ordinary Si–Si bond in the vicinity of the Si(001)/Si$_{4}$O$_{5}$N$_{2}$ interface, 1.0 Å into the Si from interface 1, total charge 0, reaction: Si-Si + H2S → Si-SH + H-Si | RPBE (remark: one path at one site in one model; not checked against measurements) | IS energy referenced to the separated reactants, neutral site and gas-phase H$_{2}$S: 0.60 eV | saddle-point energy relative to the neutral site and H$_{2}$S at infinite separation: 2.50 eV | final-state energy relative to the isolated neutral site and gas-phase H$_{2}$S: 1.55 eV
regular C–C bond in the near-interface region of SiO$_{2}$-covered 4H-SiC polar surfaces (structural model 4), 1.1 Å into the 4H-SiC from interface 1, the Si face, (0001), of 4H-SiC against SiO2, total charge 0, reaction: C-C + H2S → C-SH + H-C | HSE06 hybrid DFT (remark: one path at one site in one model; an end point may not be fully relaxed; not checked against measurements) | IS energy referenced to the separated reactants, neutral site and gas-phase H$_{2}$S: 1.70 eV